{"formula": "β2(2×4) reconstruction of otherwise bare GaAs(001)", "case": "reaction PH2* → PH* + H* (decomposition of an adsorbed fragment; the group's H moves to a surface As atom that is three or more bonds from its site, and its P atom bonds to a surface Ga atom that is two bonds from its site) at a threefold atom at the trench's edge and the dimer atom that it bears (Ga-PH2 and As-H), A = 2.55 nm² per surface cell", "xc": "r2SCAN+rVV10", "zero-point correction to the activation barrier [eV]": -0.08, "ZPE correction to the reaction energy [eV]": 0.00}
{"formula": "the reaction NiCp(NO)* → Ni(Cp)* + NO* on Si-terminated NiSi2(111)", "xc": "harmonic transition-state theory on rev-vdW-DF2", "remark": "this method missed its lab check on barriers", "decadic logarithm of the forward rate coefficient in s⁻¹ at 200 °C": 8.6, "decadic logarithm of the forward rate coefficient in s⁻¹ at 300 °C": 9.4, "decadic logarithm of the forward rate coefficient in s⁻¹ at 400 °C": 10.0, "log10 of the reaction probability per incident gas molecule at 300 °C": 0.0}
{"formula": "Zr-doped rutile TiO2 (1 Zr replacing Ti in 8 formula units)", "case": "fully optimized at 0 GPa, C2/m space group", "xc": "r2SCAN+rVV10", "remark": "not checked against measurements", "effective coordination number of Zr": 6, "maximum zirconium offset with respect to its site in the ideal structure [angstrom]": 0.00, "maximum oxygen offset with respect to its site in the ideal structure [angstrom]": 0.13}
{"formula": "formation of the NCO⁻ fragment ion from gas-phase Si(NCO)4⁻ by neutral loss of Si(NCO)3", "xc": "ωB97M-V//ωB97X-D3(BJ)", "remark": "not checked against measurements", "0 K dissociation energy [eV]": 2.39}
{"formula": "vacancy-compensated Sc-doped Pca2₁ HfO2, Sc on 6.25% of cation sites and vacancies on 1.56% of O sites", "case": "film orientation (111), -1% biaxial strain, Hf30Sc2O63 simulation cell, one quasi-random structure", "xc": "DFT-PBEsol", "remark": "not checked against measurements", "tr(ε^S)/3 (static, relative)": 21.4, "static dielectric constant perpendicular to the film plane at constant strain": 21.9, "direction-averaged optical permittivity": 5.10, "low-frequency dielectric constant along [100], the long axis, at constant strain": 19.2, "static relative permittivity ε_r along the b axis at constant strain": 23.0, "clamped static relative permittivity along the polar axis c": 22.0}
{"formula": "an N vacancy near the interface of SiO2 on GaN(1-100)", "case": "4.4 Å into the GaN from interface 2, at a site bonded to 4 Ga", "xc": "hybrid DFT (HSE06)", "remark": "one site in one model; this method missed its lab check", "Fermi contact coupling of 69Ga at the atom carrying the most spin, charge state +2 [MHz]": 84.7}
{"formula": "dicobalt hexacarbonyl tert-butylacetylene adsorbed on bare Ir(111)", "case": "undissociated, 0.63 molecules/nm²", "xc": "vdW-DF2", "remark": "the same calculation in r2SCAN+rVV10 missed its lab check; at best metastable, as a reacted form is lower in r2SCAN+rVV10", "energy of adsorption, negative when adsorption is favorable [eV]": -0.41}
{"formula": "vacancy-compensated Zn-doped Pca2₁ ZrO2, Zn on 3.12% of cation sites and vacancies on 1.56% of O sites", "case": "unstressed, a single quasi-random Zr31ZnO63 supercell, uniform P reversal in which polar and spacer layers trade places", "xc": "DFT (r2SCAN)", "remark": "the same calculation in r2SCAN+rVV10 missed its lab check; real films switch at far lower fields", "E_c (intrinsic, max. path slope, forward) [MV/cm]": 8.4, "intrinsic coercive field for backward switching, from the steepest slope of the energy path [MV/cm]": 6.2}
{"formula": "hydrogen-passivated Ge(100)-2×1 surface with one hydrogen atom on each dimer atom", "case": "etch step (*Ge)2(*GeH)GeH + HF(g) + H2O(g) → (*Ge)2GeHF + *GeH2 + H2O(g) (HF breaking the Ge-Ge dimer bond, with H2O as the proton's relay), simulation cell of 1.28 nm²", "xc": "HSE06-D3(BJ)//r2SCAN+rVV10", "remark": "not checked against measurements", "coadsorption energy E_coads of both reactant molecules (negative = bound) [eV]": -0.72, "E_rxn (non-interacting products minus non-interacting reactants) [eV]": -0.23, "ΔE_rxn from isolated reactants to adsorbed products (before desorption) [eV]": -0.54, "desorption energy of the gas-phase product [eV]": 0.31}
{"formula": "gaseous ZnMe(iBu)", "case": "name: isobutyl(methyl)zinc", "xc": "B2GP-PLYP-D3(BJ)//ωB97X-D3(BJ)", "remark": "not checked against measurements", "IP_ad [eV]": 8.29}
{"formula": "a-Si3N4 slab terminated by NH2 (4.3 nm⁻²) and NH (4.3 nm⁻²)", "case": "reaction N-H* + Ru(EtCp)2 → N-Ru(EtCp)* + EtCpH (Ru(EtCp)2 = bis(ethylcyclopentadienyl)ruthenium) at a full inhibitor layer of benzotriazole (bound by benzotriazole + NH2* → C6H4N3* + NH3; 3.4 per nm²), A = 1.16 nm² per cell", "xc": "HSE06-D3(BJ)//r2SCAN+rVV10", "remark": "not checked against measurements; a structure isn't fully relaxed; from a constrained structure, not a true saddle; its edge-sharing tetrahedra may be unusually reactive; one patch of a glass that a learned potential made; the slab has a lower form", "transition-state energy relative to the separated reactants [eV]": 6.07, "activation energy from the adsorbed state [eV]": 6.81, "TS energy on the inhibited surface relative to that on the uninhibited surface, each at its best site [eV]": 4.39}
{"formula": "free pair of neutral neon and zirconium atoms", "case": "lowest electronic state found, head-on collision, vs. center-of-mass energy", "xc": "scalar-relativistic r2SCAN", "remark": "not checked against measurements", "closest-approach distance at 300 eV [angstrom]": 0.681, "closest-approach distance at 1000 eV [angstrom]": 0.4674, "closest-approach distance at 3000 eV [angstrom]": 0.3052}
{"formula": "the gas-phase dissociation AlCl2(OSiMe3) → AlCl2 + OSiMe3", "xc": "r2SCAN-D4//ωB97X-D3(BJ)", "remark": "not checked against measurements", "BDE(0 K) [eV]": 5.43}
{"formula": "a free-standing (110) film of 2 cation layers cut from tetragonal (P42/nmc) HfO2", "case": "indexed on a 3.6 × 3.6 × 5.2 Å cell, with 2 H2O taken up on each face per 26 Å² cell", "xc": "LDA on r2SCAN+rVV10 geometries", "remark": "the same calculation in r2SCAN+rVV10 missed its lab check; the bare film was held to its symmetry", "energy of adsorption on the initially bare film, per H2O (negative when energetically favoured) [eV]": -3.000}
{"formula": "Pca2₁ ZrO2 with 12.5% Y on cation sites and compensating vacancies on 3.12% of O sites, dopants filling adjacent cation planes perpendicular to the b axis in turn", "case": "fully relaxed Zr28Y4O62 supercell, single-domain, x_1 along the long axis and x_3 along P, with P referenced to fluorite", "xc": "DFT-PBEsol", "remark": "not checked against measurements; the polar phase is strongly distorted", "elastic modulus C44 [GPa]": 64, "elastic modulus C55 [GPa]": 56, "elastic modulus C66 [GPa]": 83}
{"formula": "hcp-Ru STGB (10-11)[1-210] with Ag solute", "case": "Γ = 1/0.66 atoms/nm²", "xc": "DFT (r2SCAN)", "remark": "this method missed its lab check", "segregation energy at the most stable site, relative to a substitutional site in bulk Ru (negative = favorable segregation) [eV]": -0.32}
{"formula": "InAs (F-43m) with B on 6.25% of the In sites (1.1×10²¹ cm⁻³)", "case": "periodic array of neutral dopants, at the undoped r2SCAN+rVV10 lattice, no spin-orbit coupling", "xc": "TASK on r2SCAN geometries", "remark": "not checked against measurements", "scattering potential of the dopant for conduction electrons (product of cell volume and r.m.s. matrix element, wave vector change 1.03 Å⁻¹, 1.19 eV from the band edge) [eV Å³]": 44}
{"formula": "amorphous SiO2 network averaging 1/6 OH group per Si atom (model stoichiometry Si36O75H6)", "case": "reaction Si-O + HCl → Si-Cl + H-O of one molecule with one Si-O bond, one site chosen for a low-lying TS, d(Si–O) = 1.61 Å, ∠Si–O–Si = 140°, 4 O on the attacked Si, 2 Si on the leaving O", "xc": "PBE0-D3(BJ) on r2SCAN+rVV10 geometries", "remark": "the glass is a bond-switching model; the highest of 2 saddles; a higher saddle may lie on the way", "calculated transition-state band gap at Γ [eV]": 7.59}
{"formula": "clean TiN(100)", "case": "reaction Ru(EtCp)2 → C14H17Ru* + H* (by C-H scission, on the surface's metal atoms; Ru(EtCp)2 = bis(ethylcyclopentadienyl)ruthenium) at a full inhibitor layer of hexamethyldisilazane (bound by SiMe3(NHSiMe3) → Si2C6H18N* + ½ H2; 1.7 per nm²), less one molecule per cell,, 1.78 nm² slab cell, gas phase at 10 Pa", "xc": "transition-state theory on optB88-vdW//r2SCAN+rVV10", "remark": "not checked against measurements; assumes that the H is carried off; from a constrained structure, not a true saddle; its electronic state is in doubt; other bonds change too; with estimated vibrations", "log10(r_net / s⁻¹) per site at 150 °C, competing reactions neglected": 2.0, "log10(r_net / s⁻¹) per site at 250 °C, competing reactions neglected": 3.3, "log10(r_net / s⁻¹) per site at 350 °C, competing reactions neglected": 2.7}
{"formula": "rhodium silicide", "sg": "Pnma", "case": "interstitial nitrogen (N_i) diffusion", "xc": "PBEsol on rescaled r2SCAN geometries", "remark": "not checked against measurements", "3D migration energy barrier E_m without zero-point correction [eV]": 1.79, "E_m for 3D diffusion (incl. r2SCAN ZPE) [eV]": 1.76}
{"formula": "the aqueous cleavage of the B-O bond of B(OH)2-OPO(OH)2 (a cluster model of borophosphosilicate glass) by OH⁻", "case": "3 further explicit waters, etchant at 1 mol/L, associative path", "xc": "r2SCAN-D4/SMD//B3LYP-D4", "remark": "this method missed its lab check", "Gibbs free energy of activation ΔG‡ at 25 °C for the greatest climb from the reactants or any previously reached minimum [kJ mol⁻¹]": 28.1, "base-10 logarithm of the per-bond Eyring rate in s⁻¹ at 25 °C and an etchant concentration of 1 mol L⁻¹": 7.9}
{"formula": "normal-density amorphous SiO2 generated by bond switching", "case": "one CO2 molecule, at the top of the barrier for crossing a ring of 7 Si and 7 O at one periodic cell's bottleneck, centred 2.04 Å from the nearest atom of the undisturbed structure, closest gas–glass contact C–O 2.38 Å", "xc": "r2SCAN+rVV10", "remark": "the glass is a bond-switching model", "largest harmonic wavenumber of the guest species with the host immobilized [cm^-1]": 2410, "harmonic vibrational frequency of the guest's 2nd highest mode with the glass atoms frozen [cm^-1]": 1350, "3rd highest harmonic eigenfrequency of the guest with the glass immobilised [cm^-1]": 640, "4th highest harmonic eigenfrequency of the guest with the glass immobilised [cm^-1]": 610, "5th highest harmonic eigenfrequency of the guest with the glass immobilised [cm^-1]": 270, "6th highest harmonic eigenfrequency of the guest with the glass immobilised [cm^-1]": 260}
{"formula": "Al3Ni5", "sg": "Cmmm", "case": "axes labelled so that a is shorter than b", "xc": "r2SCAN + Boltzmann transport", "remark": "this method missed its lab check", "phonon-limited electrical resistivity along a at 373 K [μΩ-cm]": 14.2, "electrical resistivity due to phonon scattering at 373 K, current along b [μΩ-cm]": 24.2, "ρ_ph along the c axis at 373 K [μΩ-cm]": 14.2, "directionally averaged electron-phonon resistivity at 373 K [μΩ-cm]": 16.5}
{"formula": "gas-phase formation of SiH2IN(CH3)2 and H2 from SiH3N(CH3)2 and HI by protonolysis", "xc": "ωB97X-D3(BJ)", "length of the new silicon–iodine bond in the first reaction product [angstrom]": 2.45, "Mayer bond order of the new Si-I bond in the first product": 1.09, "partial atomic charge (Hirshfeld) on Si in product 1 [e]": 0.32, "H–H bond distance (new bond, second product) [angstrom]": 0.76, "H–H Mayer bond order (newly formed bond, second product)": 1.00}
{"formula": "rock-salt MgO", "case": "(001) film at -2% biaxial strain, space group I4/mmm, pseudocubic axes a ≤ b", "xc": "DFT (LDA)", "remark": "not checked against measurements", "a-axis length [angstrom]": 4.078, "b lattice parameter [angstrom]": 4.078, "unit-cell edge length c [angstrom]": 4.213, "V_f.u. [Å^3]": 17.52}
{"formula": "amorphous Al2O3 with 7.2 OH/nm²", "case": "reaction O-H* + Mo(NtBu)2(NMe2)2 → O-Mo(NtBu)2(NMe2)* + HNMe2 (Mo(NtBu)2(NMe2)2 = bis(tert-butylimido)bis(dimethylamido)molybdenum) at a full inhibitor layer of bis(dimethylamino)dimethylsilane (bound by SiMe2(NMe2)2 + H* → SiC4H12N* + C2H7N; 1.8 per nm²), 1.11 nm² slab cell, gas phase at 10 Pa", "xc": "transition-state theory on ωB97M-V//r2SCAN+rVV10", "remark": "not checked against measurements; an unconfirmed saddle; crowded by its periodic images; one patch of a glass that a learned potential made; the separated products may be too high; the slab has a lower form; with estimated vibrations", "log10(r_net / s⁻¹) per site at 150 °C, competing reactions neglected": -10.3, "log10(r_net / s⁻¹) per site at 250 °C, competing reactions neglected": -9.6, "log10(r_net / s⁻¹) per site at 350 °C, competing reactions neglected": -9.1}
{"formula": "vacancy-compensated Y-doped Pca2₁ ZrO2, Y on 6.25% of cation sites and vacancies on 1.56% of O sites", "case": "coherent with the (111) plane of the polar phase at 0% biaxial strain, in its own most stable orientation, one SQS supercell (Zr30Y2O63)", "xc": "DFT (LDA)", "remark": "not checked against measurements", "shortest cell edge in the pseudocubic setting [angstrom]": 5.033, "median of the three pseudocubic lattice parameters [angstrom]": 5.066, "pseudocubic long-axis length [angstrom]": 5.215}
{"formula": "gas-phase dissociative ionization e⁻ + nPrSH → nPr + SH⁺ + 2 e⁻", "case": "parent molecule: 1-propanethiol", "xc": "PBE0-D3(BJ)//ωB97X-D3(BJ)", "remark": "not checked against measurements", "thermochemical reaction threshold ΔE(0 K) [eV]": 13.44}
{"formula": "an O vacancy in amorphous In-Ga-Zn oxide (In:Ga:Zn = 4:2:3)", "case": "mean over sites, Fermi level at the conduction band minimum, against ½O2", "xc": "hybrid DFT (HSE06)", "remark": "a learned potential made the glass; not checked against measurements", "formation energy in charge state +2 [eV]": 3.02}
{"formula": "parallel bilayer of GaSe-type AlTe on InSe in AbbA AbbA stacking", "case": "stacking written from the bottom layer up, anion sites capitalized, lattice mismatch fully accommodated by strain", "xc": "DFT (LDA)", "remark": "not checked against measurements", "stacking energy relative to AbbA BccB [meV per unit cell]": 78.86, "vertical distance between the nearest atomic planes of adjacent layers [angstrom]": 3.917, "potential step ΔV (upper minus lower vacuum) [mV]": 108.0}
{"formula": "gaseous Si3H8", "case": "name: trisilane", "xc": "ωB97M-V without VV10//ωB97X-D3(BJ)", "remark": "not checked against measurements", "α_iso (static, electronic) [Å^3]": 13.8}
{"formula": "bare Si0.5Ge0.5(100), with buckled dimers (p(2×2))", "case": "removal of one surface atom as Ge(g), surface area of 1.23 nm² per cell", "xc": "RPBE//r2SCAN+rVV10", "remark": "not checked against measurements; an upper bound; one random arrangement of the alloy", "removal energy at the easiest site found, with any ligands taken from the surface [eV]": 4.19}